Computed values

RbK₂PaF₈ (I4̄m2); HSE06; theoretical band-gap energy 6.74 eV
C-type erbium disilicate; HSE06 (remark: 4f levels left out); theoretical band-gap energy 6.59 eV
Cs₃Ca₂H₇ (Cmmm); HSE06; theoretical band-gap energy 3.78 eV
C₁₃H₁₀N₂O₆S (P1̄); HSE06; theoretical band-gap energy 2.83 eV
Mo₂Te₃Se (P3m1); r2SCAN+rVV10; theoretical band-gap energy 0.67 eV
Rb₃U₂O₅F₂ (Cmcm); HSE06; theoretical band-gap energy 2.47 eV
YSnSe (I4/mmm); r2SCAN+rVV10; theoretical band-gap energy 0.00 eV
RbKGeSe2S (C2/m); HSE06; theoretical band-gap energy 2.40 eV
Y3AgSnS7 (P63); HSE06; theoretical band-gap energy 2.52 eV
Rh₂Pt₂Zn (C2/m); HSE06; theoretical band-gap energy 0.00 eV
Ba2TeS (P63/mmc); r2SCAN+rVV10; theoretical band-gap energy 1.85 eV
perovskite PrRuO₃; HSE06 (remark: 4f levels left out); theoretical band-gap energy 1.64 eV
Ga2AlCrSe6 (C2/c); r2SCAN; theoretical band-gap energy 0.91 eV
RbGeVSe3 (P21/m); HSE06; theoretical band-gap energy 0.11 eV
Cs2KYF6 (Fm-3m); r2SCAN; theoretical band-gap energy 7.56 eV
Sr₄ZnIr₃O₁₂ (P1̄); HSE06; theoretical band-gap energy 0.54 eV
CsCdNpSe₃ (Cmcm); r2SCAN+rVV10; theoretical band-gap energy 1.08 eV
La₂Cu₃Ga (Imm2); r2SCAN; theoretical band-gap energy 0.00 eV
Cu₂Zn₂Ga (C2/m); r2SCAN; theoretical band-gap energy 0.00 eV
Ce5ThS6 (C2/m); HSE06; theoretical band-gap energy 0.00 eV
RbCdB3O6 (C2/c); HSE06; theoretical band-gap energy 5.51 eV
BiInCl₆ (C2); r2SCAN+rVV10; theoretical band-gap energy 3.91 eV
LiTl₂GaF₆ (Fm3̄m); r2SCAN; theoretical band-gap energy 4.73 eV
LiCaNpN₃ (P2₁/m); HSE06; theoretical band-gap energy 2.44 eV